[HISS] VSi2 (Fddd): density of states N(E) averaged over approximately E_F ± 0.2 eV = 0.208 states/eV per atom